* gas-phase dissociative ionization e⁻ + YH(vinyl)2 → Y(vinyl)2⁺ + H + 2 e⁻: PBE0-D3(BJ)//ωB97X-D3(BJ) (remark: not checked against measurements) 0 K thermochemical limit for the reaction 8.25 eV
* gas-phase dissociative electron attachment e⁻ + FeCpMe(CO) → FeMe(CO) + Cp⁻: r²SCAN-D4//ωB97X-D3(BJ) (remark: not checked against measurements) 0 K thermochemical limit for the reaction 1.50 eV
* the gas-phase ion-pair formation e⁻ + Hf(OMe)4(OH2) → Hf(OMe)4⁻ + H2O⁺ + e⁻: r²SCAN-D4//ωB97X-D3(BJ) (remark: not checked against measurements) 0 K thermochemical limit for the reaction 13.41 eV
* electron-attachment-induced cleavage of vapor-phase VOBr into neutral VO and the atomic bromine anion: PBE0-D3(BJ)//ωB97X-D3(BJ) (remark: not checked against measurements) 0 K thermochemical limit for the reaction 0.44 eV
* the gas-phase dissociative ionization e⁻ + AuCl(CNMe) → Au(CNMe) + Cl⁺ + 2 e⁻, CNMe: methyl isocyanide: r²SCAN-D4//ωB97X-D3(BJ) (remark: not checked against measurements) 0 K thermochemical limit for the reaction 17.86 eV
* the gas-phase dissociative ionization e⁻ + Al(OAc) → Al⁺ + OAc + 2 e⁻: r²SCAN-D4//ωB97X-D3(BJ) (remark: not checked against measurements) 0 K thermochemical limit for the reaction 11.14 eV
* SiH(NH₂)₂ + H⁺ + 2e⁻ channel in the electron ionization of gas-phase SiH₂(NH₂)₂: CCSD(T)//ωB97X-D3(BJ) (remark: not checked against measurements) 0 K thermochemical limit for the reaction 17.58 eV
* CrF₃ + F⁺ + 2e⁻ channel in the electron ionization of gas-phase CrF₄: ωB97M-V//ωB97X-D3(BJ) (remark: not checked against measurements) 0 K thermochemical limit for the reaction 21.13 eV